Formula & Symmetry & System & Method & Remark & Formation energy [eV] \\
\hline
BaOsCoO6 & P312 & neutral H_{i}, 27-atom cell, from the pure elements & HSE & doubtful: it includes the strain energy of another functional's geometry & -1.04 \\